Rh-site Si at the [1-10] symmetric tilt Σ3 (111) grain boundary in CsCl-type RhAl (solute on the roomiest Rh site, 0.61 nm² of boundary per solute atom) was studied in r²SCAN (remark: not checked against measurements; the solute relaxes over 1 Å off that site), where its segregation energy from substitutional solution in the RhAl bulk (negative when the solute is bound) equals -0.91 eV.